Simulation summary

* free-standing (011) slab of monoclinic (P21/c) ZrO2 with 8 cation layers, each face with 1 extra O in peroxide form per 38 Å² surface cell: r2SCAN+rVV10 (remark: not checked against measurements) γ_surf (mean of both faces, relative to the crystal and free O2 at 0 K) 1.8 J m-2, ΔE vs. bulk m-phase (P21/c) and free O2 at 0 K 534.5 meV per cation, E_ads per O bound as peroxide (vs. bare film + O2, negative if favorable) 0.011 eV, abs(E_vac(top face) − E_vac(bottom face)) 0.01 eV, ionization potential change ΔI compared with the bare slab (bulk valence band top to vacuum level, both faces averaged) 0.96 eV
* vacuum-separated HfO2 (100) slab containing 6 cation planes and constructed from the nonpolar orthorhombic structure (space group Pbcn), 4.9 × 5.7 × 5.2 Å cell setting, bare surfaces, lateral lattice parameters relaxed, areas from the unrelaxed slab: LDA on r2SCAN+rVV10 geometries (remark: not checked against measurements) γ_surf (mean of both faces) 2.1 J m-2, energy above the bulk monoclinic (P21/c) polymorph 834.3 meV per cation, ΔE_bulk of the parent phase relative to the m-phase (P21/c) 184.9 meV per cation, abs(E_vac(top face) − E_vac(bottom face)) 0.00 eV
* a free-standing (110) film of 6 cation layers cut from tetragonal (P42/nmc) Hf0.5Zr0.5O2, indexed on a 3.6 × 3.6 × 5.2 Å cell, Hf and Zr in alternate planes, at -3% biaxial strain, bare: one-shot HSE06 on r2SCAN+rVV10 orbitals and geometries (remark: not checked against measurements; it may have no barrier to the lower form; only metastable) γ_surf (mean of both faces, relative to the equally strained crystal) 1.6 J m-2, total energy minus that of the strain-free bulk P21/c structure 622.0 meV per cation